Computed values

GGA-PBEsol run on TiW (Imma, No. 74) finished: electron-phonon coupling parameter = 0.587, electron mean free path at 300 K = 3.808 nm
PBEsol on HSE06 bands+SOC run on β-beryllium oxide, -2% biaxial strain in the (110) plane finished: orientation-averaged electron mobility at 300 K = 435.8 cm² V⁻¹ s⁻¹, electron mobility (strain-plane average, 300 K) = 446.8 cm² V⁻¹ s⁻¹, μn (300 K, normal to strain plane) = 413.7 cm² V⁻¹ s⁻¹